According to r2SCAN meta-GGA, Mg$_{2}$La$_{3}$ (space group I4/mmm) has a DOS at the Fermi level of 0.93 per eV per atom.
According to r2SCAN meta-GGA, Hf2NbFe (space group P4/mmm) has a DOS at the Fermi level of 0.73 per eV per atom.
According to r2SCAN meta-GGA, InPdY$_{4}$ (space group F-43m) has a DOS at the Fermi level of 0.94 per eV per atom.
According to r2SCAN meta-GGA, AlHf$_{4}$N$_{2}$ (space group Cmcm) has a DOS at the Fermi level of 0.35 per eV per atom.
At the r2SCAN meta-GGA level, cubic NiP2 (space group Pa-3) shows a DOS at the Fermi level of 0.059 per eV per atom.
According to r2SCAN meta-GGA, Al$_{2}$Hf$_{4}$CN (space group P-3m1) has a DOS at the Fermi level of 0.37 per eV per atom.
At the r2SCAN meta-GGA level, Pd9AgAl2 (space group P4/mmm) shows a DOS at the Fermi level of 0.80 per eV per atom.
According to r2SCAN meta-GGA, Au$_{2}$La$_{5}$C$_{2}$ (space group Pbam) has a DOS at the Fermi level of 0.72 per eV per atom.
At the r2SCAN meta-GGA level, Ru$_{4}$NiY$_{5}$ (space group P4/mmm) shows a DOS at the Fermi level of 0.47 per eV per atom.
At the r2SCAN meta-GGA level, Lu3Ni6Si2 (space group Im-3m) shows a DOS at the Fermi level of 0.27 per eV per atom.
At the r2SCAN meta-GGA level, CoMnSrP$_{2}$ (space group I-4m2) shows a DOS at the Fermi level of 0.33 per eV per atom.
At the r2SCAN meta-GGA level, IrRuO$_{4}$ (space group I4$_{1}$md) shows a DOS at the Fermi level of 0.23 per eV per atom.
According to r2SCAN meta-GGA, GaZn$_{8}$Ag$_{2}$ (space group C2/m) has a DOS at the Fermi level of 0.26 per eV per atom.
According to r2SCAN meta-GGA, Au$_{6}$Pd$_{2}$Hf (space group C2/m) has a DOS at the Fermi level of 0.31 per eV per atom.
At the r2SCAN meta-GGA level, Rh$_{6}$CoV$_{2}$ (space group Fmmm) shows a DOS at the Fermi level of 0.70 per eV per atom.
According to r2SCAN meta-GGA, GaTaSe2 (space group P-6m2) has a DOS at the Fermi level of 0.38 per eV per atom.
According to r2SCAN meta-GGA, SnZn$_{2}$Ir$_{4}$Hf (space group P4/mmm) has a DOS at the Fermi level of 0.25 per eV per atom.
At the r2SCAN meta-GGA level, Ir$_{2}$Co (space group I4/mmm) shows a DOS at the Fermi level of 0.98 per eV per atom.
At the r2SCAN+rVV10 level, Bi$_{2}$Ge$_{3}$Te$_{6}$ (space group R3m) shows a DOS at the Fermi level of 0.095 per eV per atom.
According to r2SCAN meta-GGA, CuPdBaSi (space group R3m) has a DOS at the Fermi level of 0.39 per eV per atom.
At the r2SCAN meta-GGA level, Fe$_{5}$Ta$_{2}$SiB$_{2}$ (space group P4/mbm) shows a DOS at the Fermi level of 0.29 per eV per atom.
According to r2SCAN meta-GGA, AlGaRh$_{2}$Fe$_{2}$Zr$_{2}$ (space group P-4m2) has a DOS at the Fermi level of 0.38 per eV per atom.
According to r2SCAN+U+rVV10, HgCu$_{2}$I$_{5}$ (space group P1) has a DOS at the Fermi level of 0.26 per eV per atom.
At the r2SCAN meta-GGA level, AlCoFe$_{7}$Nb$_{3}$ (space group P3m1) shows a DOS at the Fermi level of 0.72 per eV per atom.